Relaxed structures from a DFT study of an As vacancy near the interface of HfO2 on GaAs(110)

They can include metastable forms and reference structures, such as a clean host or a free molecule. Learned potentials proposed many of the starting structures, and made any amorphous part.

A periodic cell (As47Ga48H4Hf39O78, charge -4, net moment 1 μB), relaxed in r2SCAN:
216
Lattice="11.3358 0 0 0 12.0234 0 -0.0142 0.5917 27.5038" pbc="T T T"
As 7.157 0.255 0.06
Ga 8.508 2.374 0.198
As 1.218 0.12 0.331
As 6.903 4.363 0.267
As 1.29 4.059 0.449
Ga 2.816 2.065 0.468
Ga 8.692 10.429 0.528
Ga 8.46 6.193 0.613
Ga 2.656 10.177 0.598
As 1.275 8.097 0.72
As 7.323 8.373 0.673
Ga 2.619 6.036 0.824
Ga 5.908 0.231 2.261
As 4.287 2.128 2.444
As 9.84 2.161 2.424
Ga 5.67 4.176 2.423
As 4.309 10.283 2.4
Ga 0.03 0.226 2.49
Ga 11.296 4.095 2.527
As 4.322 6.223 2.528
Ga 5.69 8.272 2.544
As 9.907 6.142 2.56
As 9.947 10.257 2.61
Ga 11.227 8.192 2.726
As 1.433 0.213 4.498
As 7.023 0.185 4.488
Ga 8.52 2.137 4.497
Ga 2.902 2.183 4.493
As 7.069 4.14 4.458
As 1.458 4.186 4.455
Ga 2.867 6.203 4.545
Ga 8.449 6.16 4.54
As 7.089 8.213 4.543
Ga 2.861 10.236 4.46
As 1.446 8.208 4.575
Ga 8.48 10.254 4.59
Ga -0.003 0.192 6.543
As 4.222 2.182 6.516
As 9.911 2.2 6.516
Ga 0.014 4.182 6.46
Ga 5.675 4.152 6.507
As 4.288 6.189 6.541
As 9.913 6.187 6.5
As 4.207 10.197 6.482
Ga 5.637 0.174 6.606
Ga 5.669 8.23 6.556
Ga 11.322 8.209 6.57
As 9.901 10.208 6.591
As 1.451 4.19 8.437
Ga 7.215 12.189 8.447
As 7.082 4.202 8.514
Ga 8.469 6.188 8.504
As 1.435 8.174 8.54
As 1.434 12.2 8.533
Ga 2.875 2.187 8.593
Ga 8.474 2.192 8.559
Ga 2.858 6.188 8.561
As 7.085 8.181 8.554
Ga 2.862 10.182 8.574
Ga 8.49 10.186 8.685
As 4.425 1.943 10.436
Ga 0.081 4.209 10.439
As 10.017 2.231 10.468
Ga 5.535 4.101 10.461
As 9.925 6.165 10.489
Ga 5.559 8.301 10.503
As 4.338 10.399 10.473
As 4.274 6.204 10.58
Ga 0.079 8.108 10.583
As 10.05 10.109 10.598
Ga 0.024 12.197 10.565
As 7.187 12.134 11.912
Ga 8.438 2.146 12.319
Ga 3.011 2.091 12.44
As 1.565 4.132 12.378
As 7.038 4.15 12.427
Ga 8.353 6.197 12.375
Ga 2.822 10.166 12.378
As 7.035 8.239 12.477
Ga 8.533 10.208 12.522
As 1.496 8.089 12.613
As 1.438 12.197 12.62
Ga 2.981 6.116 12.694
Ga 5.742 12.056 13.8
Ga -0.003 4.45 14.163
As 10.031 2.289 14.256
As 9.682 6.211 14.419
Ga 11.186 8.178 14.404
As 4.159 10.225 14.385
As 4.382 2.012 14.507
Ga 5.712 4.126 14.489
Ga 5.674 8.26 14.527
Ga 11.201 12.19 14.566
As 9.835 10.18 14.704
As 4.345 6.162 14.809
H 9.051 2.265 15.418
O 1.148 5.015 15.468
O 6.548 11.69 15.521
H 6.574 8.501 15.79
O 7.047 4.113 15.952
O 0.417 8.004 16.336
O 0.11 0.695 16.504
Hf 4.371 11.963 16.515
Hf 8.346 5.593 16.72
Hf 1.566 6.262 16.815
O 8.676 7.893 17.209
O 9.087 3.813 17.314
Hf 10.244 9.08 17.296
Hf 7.216 11.589 17.324
O 3.094 1.202 17.445
O 5.869 1.188 17.415
O 6.553 6.292 17.424
O 2.727 10.766 17.439
Hf 10.404 2.303 17.561
Hf 6.926 2.858 17.59
O 3.235 7.512 17.617
O 8.545 1.295 17.694
O 2.891 4.934 17.722
O 5.372 10.523 17.707
O 5.093 3.775 17.825
O 8.963 10.651 17.8
Hf 4.639 5.966 17.949
Hf 1.314 12.196 18.038
O 0.26 5.56 18.073
O 1.085 2.487 18.179
Hf 3.209 3.034 18.362
Hf 3.713 9.327 18.431
O 8.722 5.946 18.743
O 0.061 10.439 18.659
Hf 7.43 7.569 18.907
O 10.819 0.96 19.105
O 10.621 7.956 19.06
O 5.287 7.778 19.195
O 7.232 11.795 19.459
O 7.143 3.226 19.627
Hf 10.548 5.951 19.645
Hf 9.312 11.727 19.551
O 10.436 3.507 19.679
O 2.142 9.099 19.838
O 4.923 5.249 19.946
O 7.691 9.278 19.866
O 1.933 0.687 19.97
O 4.338 2.153 20.015
O 2.255 3.761 20.047
O 4.207 10.371 20.175
Hf 0.712 2.432 20.41
Hf 0.15 9.18 20.358
Hf 6.28 10.483 20.62
O 7.246 6.842 20.819
O 8.919 1.267 20.919
Hf 8.776 3.422 20.878
Hf 5.521 3.478 20.933
O 0.659 6.403 21.053
O 10.108 10.631 21.064
Hf 3.483 0.616 21.229
O 9.403 5.312 21.237
Hf 5.253 6.808 21.236
O 3.275 7.08 21.422
Hf 2.248 5.181 21.556
O 5.406 12.096 21.588
O 10.028 8.055 21.686
Hf 3.11 9.174 21.708
O 5.27 8.841 21.858
O 0.157 1.291 22.056
O 0.872 3.715 22.101
O 7.201 4.358 22.075
O 4.095 4.31 22.222
O 1.129 8.929 22.214
O 7.521 10.864 22.314
O 3.038 11.071 22.54
O 2.865 1.892 22.558
O 5.868 2.318 22.649
Hf 8.172 6.287 22.585
Hf 9.182 9.594 22.73
Hf 9.652 0.899 22.813
O 9.314 2.983 22.773
Hf 0.176 7.256 23.078
O 5.831 6.532 23.16
O 7.725 8.29 23.332
O 1.768 5.902 23.385
Hf 6.228 12.28 23.379
O 9.978 6.068 23.646
Hf 0.921 2.435 23.732
O 10.011 11.158 23.785
Hf 4.209 3.063 23.933
Hf 7.59 3.21 23.943
Hf 5.773 8.639 23.903
O 3.508 8.84 23.939
O 7.887 1.148 23.966
O 10.249 8.63 24.176
O 5.523 10.606 24.281
O 4.558 0.959 24.46
O 7.758 5.375 24.461
Hf 3.383 11.38 24.544
O 10.693 1.453 24.576
O 1.704 12.463 24.654
O 2.41 3.223 24.816
O 3.993 5.049 24.792
O 0.172 4.226 24.89
O 5.905 3.53 24.966
Hf 5.816 5.676 25.236
O 0.87 7.3 25.167
Hf 2.018 5.256 25.301
O 0.957 9.909 25.311
Hf 9.785 5.042 25.425
Hf 11.283 11.687 25.398
O 8.804 3.342 25.544
O 5.677 7.627 25.56
Hf 2.531 8.555 25.681
Hf 10.704 8.588 26.094
O 3.408 10.335 26.309
O 3.093 6.782 26.425
O 9.675 6.855 26.547
O 10.004 10.451 26.602
H 3.836 2.64 26.794
H 6.397 8.975 26.989

A periodic cell (As47Ga48H4Hf39O78, charge -4, net moment 1 μB), relaxed in r2SCAN:
216
Lattice="11.3358 0 0 0 12.0234 0 -0.0142 0.5917 27.5038" pbc="T T T"
As 7.077 0.126 0.009
Ga 8.264 2.265 0.137
As 1.279 0.108 0.307
As 6.927 4.374 0.285
As 1.35 4.048 0.431
Ga 2.881 2.05 0.478
Ga 8.721 10.403 0.514
Ga 2.704 10.167 0.62
Ga 8.519 6.177 0.651
As 1.314 8.089 0.714
As 7.364 8.341 0.666
Ga 2.654 6.033 0.814
As 9.847 2.183 2.19
Ga 5.964 0.195 2.316
Ga 0.062 0.232 2.433
Ga 5.671 4.159 2.444
As 4.338 10.274 2.418
As 4.323 2.097 2.46
Ga -0.001 4.089 2.486
As 4.346 6.212 2.504
Ga 5.709 8.264 2.538
As 9.964 6.147 2.584
As 9.981 10.265 2.572
Ga 11.274 8.217 2.726
Ga 8.468 2.068 4.284
As 1.509 4.131 4.417
As 7.074 4.124 4.445
As 1.476 0.216 4.452
Ga 2.859 6.185 4.498
Ga 8.425 6.159 4.518
As 7.096 8.223 4.529
Ga 8.447 10.315 4.501
As 6.953 0.191 4.555
Ga 3.023 2.141 4.593
As 1.513 8.227 4.556
Ga 2.972 10.263 4.557
As 9.932 2.197 6.285
Ga 0.015 4.178 6.373
Ga 0.003 0.184 6.453
As 4.455 1.942 6.547
Ga 5.573 4.09 6.455
As 4.274 6.18 6.483
As 9.91 6.175 6.46
Ga 0.004 8.18 6.502
Ga 5.568 8.274 6.491
As 9.945 10.173 6.454
As 4.43 10.422 6.515
Ga 8.409 2.155 8.231
Ga 2.855 2.187 8.365
As 1.415 4.18 8.379
As 7.059 4.193 8.419
As 7.063 8.173 8.45
Ga 2.84 10.174 8.353
Ga 8.456 10.194 8.421
Ga 2.827 6.178 8.476
Ga 8.448 6.178 8.454
As 1.41 8.169 8.502
As 1.414 12.196 8.472
Ga 7.096 12.178 8.466
Ga 5.466 12.172 10.203
As 9.908 2.184 10.256
Ga 5.593 4.143 10.407
Ga 0.009 4.164 10.357
As 9.893 6.156 10.446
Ga 5.603 8.235 10.424
As 4.124 2.175 10.489
As 4.228 6.189 10.52
Ga 0.013 8.128 10.517
As 9.957 10.135 10.453
As 4.082 10.168 10.479
Ga 11.312 12.198 10.483
As 7.183 12.157 12.1
Ga 8.475 2.21 12.21
Ga 8.344 6.189 12.344
As 1.445 4.169 12.355
As 7.011 4.152 12.406
As 6.991 8.217 12.433
Ga 8.524 10.129 12.434
Ga 2.666 10.184 12.492
Ga 2.836 2.139 12.576
Ga 2.927 6.121 12.648
As 1.401 8.084 12.583
As 1.303 12.222 12.62
Ga 5.63 12.086 13.879
As 9.964 2.32 14.199
Ga 11.265 4.455 14.198
As 9.614 6.223 14.425
Ga 11.116 8.181 14.404
As 4.107 10.222 14.409
Ga 5.68 4.149 14.48
Ga 5.628 8.251 14.485
As 4.314 2.051 14.553
Ga 11.1 12.21 14.627
As 9.733 10.184 14.66
As 4.294 6.173 14.761
H 8.881 2.439 15.243
O 1.167 5.143 15.371
O 6.426 11.68 15.58
H 6.568 8.482 15.714
O 7.003 4.154 15.937
O 0.391 8.038 16.313
O 0.126 0.586 16.487
Hf 4.376 11.934 16.608
Hf 8.291 5.643 16.731
Hf 1.541 6.281 16.812
O 8.648 7.94 17.226
Hf 10.24 9.092 17.318
Hf 7.27 11.676 17.329
O 8.934 3.869 17.427
O 6.514 6.341 17.437
O 3.101 1.204 17.479
O 5.836 1.203 17.481
O 8.48 1.333 17.477
O 2.73 10.766 17.492
Hf 10.333 2.448 17.649
Hf 6.914 2.89 17.594
O 3.227 7.52 17.634
O 2.857 4.946 17.726
O 5.075 3.818 17.832
O 5.378 10.518 17.795
O 8.99 10.681 17.804
O 0.177 5.519 17.989
Hf 4.614 5.967 17.989
Hf 1.288 12.241 18.035
O 1.116 2.462 18.229
Hf 3.205 3.037 18.375
Hf 3.716 9.331 18.472
O 0.028 10.439 18.721
O 8.716 6.014 18.759
Hf 7.42 7.606 18.928
O 10.671 7.941 19.04
O 10.832 0.958 19.117
O 5.277 7.787 19.242
O 7.305 11.82 19.461
Hf 10.554 5.928 19.629
Hf 9.395 11.68 19.584
O 7.14 3.223 19.655
O 10.488 3.555 19.708
O 2.162 9.09 19.875
O 7.727 9.298 19.901
O 1.949 0.669 20.022
O 4.351 2.158 20.046
O 4.917 5.248 19.98
O 2.273 3.763 20.063
O 4.211 10.397 20.225
Hf 0.741 2.413 20.423
Hf 0.175 9.151 20.375
Hf 6.302 10.525 20.605
O 7.252 6.848 20.831
Hf 8.792 3.395 20.889
O 8.969 1.26 20.952
Hf 5.535 3.47 20.968
O 0.678 6.393 21.035
O 10.155 10.616 21.114
Hf 3.506 0.603 21.244
O 9.402 5.302 21.221
Hf 5.263 6.816 21.256
O 3.292 7.082 21.46
Hf 2.273 5.173 21.565
O 5.453 12.122 21.604
O 10.056 8.049 21.691
Hf 3.14 9.183 21.745
O 5.301 8.846 21.873
O 0.187 1.284 22.089
O 0.915 3.701 22.125
O 7.233 4.342 22.109
O 1.155 8.925 22.246
O 4.115 4.294 22.256
O 7.553 10.872 22.326
O 2.915 1.878 22.599
Hf 8.187 6.269 22.57
O 3.081 11.071 22.583
O 5.937 2.323 22.705
Hf 9.207 9.586 22.749
Hf 9.69 0.895 22.846
O 9.336 2.992 22.82
Hf 0.216 7.258 23.077
O 5.878 6.513 23.176
O 7.752 8.279 23.341
O 1.791 5.898 23.389
Hf 6.277 12.279 23.4
O 10.006 6.057 23.614
Hf 0.963 2.424 23.748
O 10.036 11.152 23.809
Hf 5.807 8.649 23.911
O 3.551 8.827 23.949
O 7.931 1.146 24.028
Hf 4.242 3.05 23.971
Hf 7.629 3.192 23.999
O 10.271 8.608 24.19
O 5.562 10.607 24.298
O 4.612 0.962 24.497
O 7.824 5.341 24.474
O 10.726 1.456 24.607
Hf 3.43 11.394 24.574
O 1.74 12.458 24.665
O 2.44 3.227 24.839
O 4.032 5.044 24.807
O 0.195 4.235 24.896
O 5.949 3.534 25.007
Hf 5.847 5.682 25.222
O 0.9 7.289 25.169
Hf 2.052 5.262 25.308
O 0.982 9.895 25.315
Hf 9.83 5.101 25.385
Hf -0.013 11.686 25.415
O 5.712 7.624 25.564
Hf 2.565 8.555 25.69
O 8.837 3.38 25.751
Hf 10.75 8.59 26.105
O 3.449 10.325 26.317
O 3.136 6.782 26.414
O 9.76 6.802 26.563
O 10.041 10.443 26.598
H 3.894 2.638 26.793
H 6.463 8.923 26.964

A periodic cell (As47Ga48H4Hf39O78, charge -3), relaxed in r2SCAN:
216
Lattice="11.3358 0 0 0 12.0234 0 -0.0142 0.5917 27.5038" pbc="T T T"
As 7.076 0.134 0.009
Ga 8.264 2.269 0.161
As 1.279 0.114 0.303
As 6.928 4.379 0.293
As 1.337 4.054 0.424
Ga 2.877 2.059 0.473
Ga 8.719 10.41 0.516
Ga 2.706 10.175 0.618
Ga 8.516 6.188 0.654
As 1.316 8.095 0.71
As 7.361 8.35 0.666
Ga 2.65 6.034 0.813
As 9.848 2.189 2.201
Ga 5.96 0.201 2.315
Ga 0.062 0.236 2.433
Ga 5.666 4.166 2.449
As 4.337 10.281 2.418
As 4.319 2.104 2.457
Ga 11.332 4.098 2.488
As 4.342 6.218 2.503
Ga 5.705 8.271 2.538
As 9.962 6.155 2.585
As 9.981 10.271 2.572
Ga 11.273 8.224 2.724
Ga 8.463 2.074 4.289
As 1.511 4.138 4.417
As 7.073 4.132 4.447
As 1.475 0.223 4.453
Ga 2.857 6.193 4.497
Ga 8.422 6.167 4.517
As 7.094 8.231 4.529
Ga 8.444 10.323 4.499
As 6.949 0.197 4.556
Ga 3.023 2.147 4.592
As 1.513 8.236 4.555
Ga 2.971 10.271 4.556
As 9.932 2.206 6.29
Ga 0.014 4.188 6.368
Ga 0 0.192 6.451
As 4.457 1.948 6.548
Ga 5.571 4.098 6.455
As 4.276 6.189 6.481
As 9.91 6.184 6.458
Ga 0.003 8.189 6.498
Ga 5.566 8.285 6.489
As 9.944 10.181 6.454
As 4.431 10.434 6.515
Ga 8.409 2.169 8.23
Ga 2.84 10.184 8.348
Ga 2.853 2.197 8.361
As 1.415 4.19 8.376
As 7.059 4.204 8.422
Ga 8.448 6.189 8.447
Ga 8.455 10.2 8.416
As 1.414 0.182 8.473
Ga 2.826 6.188 8.466
As 1.412 8.178 8.501
As 7.062 8.181 8.452
Ga 7.102 12.189 8.464
Ga 5.467 12.185 10.195
As 9.911 2.196 10.261
Ga 0.006 4.178 10.346
Ga 5.593 4.152 10.405
As 9.891 6.168 10.444
Ga 5.608 8.248 10.425
As 4.124 2.186 10.49
As 4.233 6.199 10.512
Ga 0.018 8.136 10.513
As 9.959 10.14 10.455
As 4.087 10.181 10.476
Ga 11.31 12.205 10.478
As 7.195 12.166 12.098
Ga 8.45 2.237 12.19
As 1.448 4.173 12.345
Ga 8.338 6.206 12.333
As 6.997 4.173 12.424
As 6.983 8.229 12.449
Ga 8.529 10.133 12.434
Ga 2.681 10.19 12.488
Ga 2.846 2.144 12.577
Ga 2.934 6.128 12.625
As 1.413 8.091 12.582
As 1.318 12.227 12.617
Ga 5.662 12.089 13.885
As 9.949 2.304 14.193
Ga 11.25 4.476 14.154
As 9.611 6.239 14.412
Ga 11.137 8.179 14.405
As 4.12 10.234 14.409
Ga 5.672 4.144 14.505
Ga 5.614 8.243 14.502
As 4.321 2.042 14.559
Ga 11.105 12.21 14.593
As 9.755 10.182 14.677
As 4.262 6.167 14.764
H 8.878 2.337 15.265
O 1.066 4.984 15.482
O 6.486 11.691 15.575
H 6.543 8.468 15.742
O 7.013 4.124 15.962
O 0.393 7.996 16.32
O 0.083 0.723 16.514
Hf 4.368 11.942 16.58
Hf 8.32 5.604 16.72
Hf 1.565 6.241 16.798
O 8.654 7.92 17.219
O 9.082 3.821 17.294
Hf 10.239 9.081 17.305
O 6.533 6.307 17.433
Hf 7.226 11.609 17.361
O 3.091 1.196 17.476
O 5.867 1.2 17.457
O 2.735 10.761 17.474
Hf 10.4 2.324 17.612
Hf 6.93 2.869 17.617
O 3.237 7.5 17.634
O 8.539 1.313 17.702
O 2.899 4.917 17.698
O 5.38 10.519 17.754
O 8.98 10.672 17.82
O 5.101 3.785 17.86
Hf 4.637 5.957 17.996
O 0.287 5.563 18.098
Hf 1.301 12.198 18.052
O 1.086 2.48 18.199
Hf 3.22 3.028 18.379
Hf 3.716 9.31 18.465
O 8.728 5.959 18.732
O 0.083 10.432 18.659
Hf 7.429 7.578 18.919
O 10.817 0.95 19.129
O 10.622 7.963 19.056
O 5.286 7.773 19.225
O 7.241 11.804 19.483
Hf 10.552 5.963 19.649
Hf 9.316 11.722 19.592
O 7.166 3.236 19.657
O 10.425 3.481 19.678
O 2.162 9.087 19.858
O 7.695 9.285 19.88
O 1.939 0.684 19.984
O 4.359 2.149 20.041
O 4.925 5.243 19.976
O 2.27 3.756 20.053
O 4.218 10.374 20.209
Hf 0.724 2.427 20.426
Hf 0.169 9.176 20.363
Hf 6.289 10.488 20.651
O 7.261 6.83 20.825
Hf 8.788 3.411 20.929
O 8.93 1.267 20.97
Hf 5.54 3.464 20.97
O 0.679 6.402 21.05
O 10.135 10.622 21.075
Hf 3.497 0.604 21.243
O 9.416 5.303 21.235
Hf 5.27 6.803 21.263
O 3.297 7.078 21.444
Hf 2.27 5.177 21.561
O 5.426 12.105 21.621
O 10.057 8.056 21.685
Hf 3.134 9.174 21.738
O 5.301 8.834 21.875
O 0.173 1.293 22.076
O 0.891 3.711 22.104
O 7.231 4.347 22.123
O 4.119 4.297 22.244
O 1.149 8.933 22.225
O 7.55 10.869 22.335
O 2.9 1.887 22.574
Hf 8.185 6.276 22.588
O 3.059 11.068 22.563
O 5.931 2.321 22.698
Hf 9.212 9.586 22.747
O 9.342 2.998 22.845
Hf 9.681 0.896 22.859
Hf 0.218 7.262 23.077
O 5.883 6.514 23.18
O 7.752 8.283 23.339
O 1.795 5.896 23.383
Hf 6.265 12.284 23.41
O 10.004 6.068 23.622
Hf 0.948 2.437 23.745
O 10.045 11.153 23.796
Hf 5.801 8.647 23.92
O 3.545 8.826 23.941
O 7.926 1.146 24.036
Hf 4.241 3.053 23.967
Hf 7.638 3.193 24.031
O 10.277 8.615 24.185
O 5.549 10.607 24.292
O 4.594 0.962 24.485
O 7.824 5.347 24.488
O 10.722 1.458 24.607
Hf 3.412 11.387 24.564
O 1.735 12.47 24.65
O 2.435 3.231 24.821
O 4.034 5.042 24.802
O 0.194 4.237 24.885
O 5.944 3.529 25.009
Hf 5.845 5.679 25.241
O 0.905 7.292 25.162
Hf 2.055 5.264 25.308
O 0.991 9.903 25.305
Hf 9.836 5.108 25.396
Hf -0.007 11.688 25.418
O 5.705 7.623 25.569
Hf 2.568 8.554 25.696
O 8.842 3.387 25.762
Hf 10.754 8.596 26.105
O 3.451 10.329 26.309
O 3.139 6.778 26.411
O 9.761 6.814 26.563
O 10.044 10.447 26.592
H 3.887 2.654 26.784
H 6.459 8.938 26.965

A periodic cell (As47Ga48H4Hf39O78, charge -2, net moment 1 μB), relaxed in r2SCAN:
216
Lattice="11.3358 0 0 0 12.0234 0 -0.0142 0.5917 27.5038" pbc="T T T"
As 7.073 0.132 0.028
Ga 8.258 2.272 0.149
As 1.281 0.114 0.306
As 6.929 4.383 0.297
As 1.347 4.053 0.432
Ga 2.875 2.058 0.471
Ga 8.723 10.407 0.515
Ga 2.706 10.174 0.616
Ga 8.527 6.182 0.657
As 1.315 8.098 0.718
As 7.37 8.344 0.672
Ga 2.651 6.039 0.814
As 9.854 2.191 2.195
Ga 5.959 0.204 2.325
Ga 0.065 0.239 2.428
Ga 5.67 4.176 2.445
As 4.342 10.281 2.418
As 4.33 2.109 2.451
Ga 0.011 4.093 2.488
As 4.344 6.227 2.506
Ga 5.714 8.272 2.534
As 9.979 6.154 2.589
As 9.981 10.276 2.58
Ga 11.28 8.229 2.728
Ga 8.477 2.083 4.273
As 1.534 4.138 4.421
As 7.087 4.141 4.439
As 1.483 0.218 4.451
Ga 2.866 6.198 4.497
Ga 8.438 6.172 4.511
As 7.104 8.235 4.527
Ga 2.982 10.271 4.548
Ga 8.443 10.327 4.498
As 6.96 0.214 4.571
Ga 3.04 2.127 4.569
As 1.509 8.246 4.572
As 9.958 2.222 6.265
Ga 0.021 0.207 6.448
Ga 5.613 4.115 6.449
Ga 0.042 4.197 6.365
As 4.28 6.193 6.484
As 9.921 6.191 6.457
Ga -0.001 8.198 6.513
Ga 5.583 8.282 6.481
As 9.932 10.217 6.462
As 4.438 10.432 6.519
As 4.46 1.982 6.561
Ga 8.443 2.167 8.189
Ga 6.992 0.219 8.331
Ga 2.848 10.179 8.349
Ga 2.862 2.176 8.391
As 1.436 4.187 8.373
As 7.072 4.206 8.426
Ga 8.478 6.192 8.449
Ga 8.462 10.196 8.434
Ga 2.838 6.186 8.471
As 1.413 8.181 8.502
As 7.058 8.193 8.457
As 1.418 12.199 8.477
As 9.905 2.19 10.243
Ga 5.484 12.127 10.222
Ga 0.017 4.169 10.338
Ga 5.603 4.148 10.409
As 9.9 6.167 10.447
Ga 5.611 8.233 10.44
As 4.157 2.163 10.484
As 4.236 6.19 10.509
Ga 0.013 8.14 10.507
As 4.081 10.155 10.48
As 9.944 10.162 10.457
Ga 11.318 12.213 10.485
As 7.195 12.163 12.095
Ga 8.449 2.239 12.176
As 1.457 4.162 12.332
Ga 8.344 6.201 12.34
As 6.998 4.173 12.422
As 6.989 8.223 12.453
Ga 8.527 10.131 12.452
Ga 2.678 10.188 12.502
Ga 2.859 2.13 12.579
Ga 2.931 6.126 12.62
As 1.403 8.095 12.572
As 1.317 12.225 12.62
Ga 5.657 12.086 13.889
As 9.944 2.303 14.173
Ga 11.26 4.466 14.15
As 9.621 6.229 14.408
Ga 11.134 8.177 14.409
As 4.124 10.229 14.41
Ga 5.669 4.148 14.508
Ga 5.61 8.235 14.502
As 4.324 2.044 14.556
Ga 11.096 12.216 14.604
As 4.252 6.167 14.75
As 9.753 10.183 14.674
H 8.873 2.35 15.242
O 1.079 4.986 15.468
O 6.489 11.691 15.568
H 6.543 8.459 15.737
O 7.006 4.126 15.958
O 0.387 7.998 16.313
O 0.074 0.73 16.511
Hf 4.362 11.941 16.59
Hf 8.315 5.609 16.723
Hf 1.561 6.239 16.799
O 8.651 7.911 17.215
O 9.074 3.822 17.29
Hf 10.235 9.076 17.313
O 6.524 6.306 17.432
Hf 7.226 11.61 17.359
O 3.083 1.198 17.47
O 5.86 1.199 17.453
O 2.732 10.762 17.475
Hf 10.393 2.329 17.627
Hf 6.924 2.869 17.616
O 3.233 7.497 17.63
O 8.532 1.315 17.696
O 2.892 4.918 17.699
O 5.376 10.518 17.75
O 8.977 10.67 17.816
O 5.095 3.785 17.859
Hf 4.632 5.955 18.007
O 0.27 5.559 18.084
Hf 1.294 12.199 18.054
O 1.081 2.477 18.203
Hf 3.213 3.027 18.382
Hf 3.71 9.306 18.466
O 8.72 5.957 18.734
O 0.08 10.428 18.658
Hf 7.422 7.578 18.923
O 10.811 0.945 19.131
O 10.617 7.96 19.057
O 5.28 7.772 19.228
O 7.237 11.803 19.479
Hf 10.547 5.958 19.648
Hf 9.309 11.717 19.597
O 7.161 3.234 19.656
O 10.419 3.477 19.676
O 2.159 9.084 19.858
O 7.693 9.286 19.877
O 1.935 0.683 19.983
O 4.353 2.149 20.04
O 4.922 5.243 19.978
O 2.262 3.756 20.054
O 4.214 10.373 20.209
Hf 0.72 2.425 20.431
Hf 0.167 9.172 20.365
Hf 6.284 10.488 20.65
O 7.255 6.832 20.827
Hf 8.782 3.409 20.931
O 8.927 1.265 20.973
Hf 5.536 3.462 20.97
O 0.675 6.401 21.047
O 10.133 10.618 21.076
Hf 3.493 0.602 21.244
O 9.413 5.301 21.234
Hf 5.266 6.801 21.269
O 3.293 7.077 21.447
Hf 2.265 5.177 21.562
O 5.424 12.108 21.618
O 10.054 8.054 21.688
Hf 3.131 9.174 21.739
O 5.298 8.833 21.877
O 0.169 1.292 22.081
O 0.887 3.71 22.109
O 7.226 4.348 22.122
O 4.116 4.298 22.244
O 1.146 8.932 22.227
O 7.547 10.869 22.334
O 2.898 1.886 22.577
Hf 8.183 6.276 22.587
O 3.059 11.068 22.566
O 5.931 2.323 22.701
Hf 9.209 9.587 22.748
O 9.335 2.999 22.849
Hf 9.676 0.898 22.864
Hf 0.214 7.263 23.077
O 5.88 6.514 23.185
O 7.75 8.282 23.34
O 1.789 5.896 23.384
Hf 6.263 12.284 23.408
O 10.002 6.066 23.622
Hf 0.947 2.435 23.749
O 10.043 11.153 23.8
Hf 5.802 8.651 23.921
O 3.543 8.825 23.942
O 7.921 1.146 24.042
Hf 4.237 3.055 23.967
Hf 7.627 3.194 24.029
O 10.272 8.614 24.189
O 5.546 10.61 24.294
O 4.593 0.965 24.487
O 7.821 5.345 24.488
O 10.719 1.459 24.612
Hf 3.413 11.391 24.566
O 1.731 12.469 24.656
O 2.433 3.231 24.827
O 4.027 5.047 24.8
O 0.191 4.237 24.894
O 5.938 3.534 25.014
Hf 5.839 5.685 25.234
O 0.903 7.293 25.167
Hf 2.051 5.266 25.307
O 0.986 9.9 25.314
Hf 9.83 5.107 25.393
Hf -0.012 11.688 25.416
O 5.704 7.628 25.572
Hf 2.568 8.556 25.692
O 8.834 3.386 25.769
Hf 10.752 8.595 26.105
O 3.447 10.33 26.313
O 3.136 6.781 26.417
O 9.763 6.808 26.569
O 10.041 10.448 26.601
H 3.894 2.65 26.793
H 6.469 8.916 26.97
